Within PBEsol, KScIrO₄ (I4mm, tetragonal) is found to have a volumetric mass density of 6.521 g/cc, an average nearest-neighbor distance ⟨d_NN⟩ of 1.998 Å, an a-axis length of 3.845 Å, a lattice parameter c of 11.72 Å and a mean first-shell distance at the Sc site of 1.922 Å.
BaSrSnTiO₆ (Pmm2, orthorhombic) was studied in LDA, where its enthalpy of formation equals -3.10 eV per atom.